compound & space group & functional & remark & result & experiment \\
\hline
Cu$_8$Ga$_7$MoO$_{16}$ & P1, No. 1 & r²SCANh & the magnetic order is undecided & magnetic moment 0.1 μB/atom & - \\
alpha-iron sesquioxide & - & r2SCAN & - & density 5.33 g/cm³; energy above competing phases -80 meV/atom; cohesive energy 5.25 eV/atom & density 5.27 g/cm³ (hematite, X-ray), cohesive energy 5.04 eV per atom (heats of formation) \\
Ag3ScCl6 & R-3 & r2SCAN & - & shear modulus 10 GPa; Young's modulus 27 GPa & - \\
Y$_5$Al$_3$C$_4$ & P4/mbm, No. 127 & r²SCAN+rVV10 & - & volume 17 Å³/atom & - \\